Q: What does DFT (r2SCAN) give for an ordered alloy with Sn on 1 of 8 Ga sites in GaAs (F-43m) (neutral Ga7SnAs8 cell of symmetry F-43m, in tension along [111], other stresses relaxed)?
A: The shortest Ga–As bond length at peak stress among bonds present in the unstrained crystal is 2.47 Å, the maximum Ga–As bond length at peak stress (bonds as defined in the unstrained crystal) is 2.95 Å, the shortest Sn–As bond length at peak stress among bonds present in the unstrained crystal is 2.65 Å and the maximum Sn–As bond length at peak stress (bonds as defined in the unstrained crystal) is 2.94 Å.